First-principles data

| Compound | Symmetry | System | Theory | Remark | Result |
|---|---|---|---|---|---|
| amorphous InGaZnO4 of low density (5.53 g/cm³) | - | O atom (neighbours Ga at 1.88 Å (which has 4 O), In at 2.04 Å (4 O), In at 2.07 Å (5 O); 2.35 Å from the defect) at an O vacancy (charge +2; the missing O was bonded to 2 In and 1 Ga; nearest metals In at 2.1 Å, In at 2.5 Å, Ga at 2.6 Å, Ga at 3.2 Å and Zn at 3.6 Å) | HSE06 on r2SCAN geometries | such values missed their lab check; a learned potential made the glass; includes a lasting rearrangement of the glass | quadrupole coupling C_Q of ¹⁷O 6.28 MHz; field-gradient asymmetry η 0.81 |
| CH₂C(CH)O_ads → CH₂CCH_ads + O_ads on silicon-terminated NiSi₂(111) | - | - | r2SCAN+rVV10//rev-vdW-DF2 | the same calculation in rev-vdW-DF2 missed its lab check | activation barrier from the adsorbed reactant 1.26 eV |
| SiOCH model surface of methylated a-SiO₂ (2.8 Si-CH₃/nm², 1.4 OH/nm²) | - | reaction OH* + PhCOOH → C7H5O2* + H2O (PhCOOH = benzoic acid), 1.45 nm² periodic slab, gas held at 10 Pa | transition-state theory on optB88-vdW//r2SCAN+rVV10 | not checked against measurements; one patch of a glass that a learned potential made; the slab may have a lower form | Arrhenius activation energy of desorption of the gaseous product (250 °C) 0.42 eV; log10 of the rate constant of desorption of the gaseous product in s⁻¹ (250 °C) 10.5 |
| cubic silicon | Fd3̄m | Tl substituting for Si at the (111) coherent twin boundary, in the q = -1 charge state | HSE06 on r2SCAN geometries (VASP) | not checked against measurements | segregation energy (on the site nearest the fault plane, negative if bound) -0.084 eV |